| Compound | Symmetry | System | Method | Result |
|---|---|---|---|---|
| t-HfO2 | - | N_O center, site fraction 1/16 | r2SCAN | lattice parameter a 3.586 Å; c-axis length 5.144 Å; mean dopant–neighbour distance over the 2 closest atoms 2.076 Å; lattice volume change on a per-atom basis 0.827 % |
| K2AlBZrO6 | R3m | - | MACE-MPA-0 (machine-learned potential) | G_H 20.88 GPa; aggregate Young's modulus Y (VRH) 53.75 GPa; largest normal-mode wavenumber at the simulation cell's Brillouin-zone center 1073 1/cm; polycrystalline Poisson's ratio ν (Hill average) 0.287 |
| RhPt | P4/mmm, tetragonal | (110)-oriented surface, 7.7 Å thick layer | PBEsol | density of states N(E) averaged over approximately E_F ± 0.2 eV 1.606 states/eV per atom |
| Co3S4 | I41/amd | neutral S vacancy, 28-atom cell, Co-rich | PBE | E_form 1.68 eV |